First-principles data

With r2SCAN+U, we obtain for uvarovite (Ca3Cr2Si3O12) (at a temperature of 300 K) a cutoff frequency for 50% of the phonon heat transport in 100 nm grains of 113 cm-1 and a cutoff frequency for 90% of the phonon heat transport in 100 nm grains of 264 cm-1.
With r2SCAN + SOC, we obtain for MnNi6Rh2 (space group C2/m) a MAE per unit volume of 0.40 MJ/m³, a magnetocrystalline anisotropy (MCA) of 0.038 meV per magnetic atom, an anisotropy field B_a of 0.95 T, a magnetic hardness parameter √(K/(μ₀M_s²)) of 0.67 and an upper bound on (BH)_max of 224 kJ/m³.
With r2SCAN meta-GGA, we obtain for CaBiF6 (space group R-3) a shortest Bi–F bond length of 2.13 Å and a shortest Ca–F bond length of 2.26 Å.
Calculations on CaLaY (space group I4mm, #107) with r2SCAN meta-GGA yield an avg. Bader vol. (Ca) of 23.2 Å^3, an avg. Bader vol. (La) of 46.1 Å^3 and an avg. Bader vol. (Y) of 44.1 Å^3.
Calculations on MnThI6 (space group P-31m, #162) with r2SCAN + SOC yield a m_orb(Mn) for M ∥ [1 0 −3] of 0.030 Bohr magnetons and a m_orb(Mn) for M ∥ [301] of 0.029 Bohr magnetons.
Calculations on BaYAuTeSe2 (space group Cmcm, #63) with r2SCAN+rVV10 yield an EFG V_zz (Au) of 6.69 ×10²¹ V/m², an asymmetry parameter of the electric field gradient at Au of 0.54, an absolute value of the nuclear quadrupole coupling constant of gold of 88.4 MHz and a highest Au NQR frequency of 46.3 MHz.
With r2SCAN meta-GGA, we obtain for the 193Ir Mössbauer parameters of Sr4IrAu (space group P4/mmm, #123) a quadrupole splitting ΔE_Q of Ir of -0.15 mm/s, an EFG V_zz (Ir) of -0.98 ×10²¹ V/m² and an asymmetry parameter of the electric field gradient at Ir of 0.00.
Calculations on Ti4Mn3Cu (space group P4/mmm, #123) with r2SCAN meta-GGA yield a log-log slope of magnetic moment versus volume of 7.09 and an inverse volume compressibility of 114 GPa.